Task: estimate the PBEsol result for Al1 Ga1 In4 P6 [Cm, No. 8] (ε = +3% along [100], all other strain components zero).
Answer: reciprocal of the direction-averaged inverse hole effective mass 0.150 m₀, ΔE vs. the undeformed cell 6.679 meV atom⁻¹ and applied uniaxial stress (σ > 0 for tension) 3.170 GPa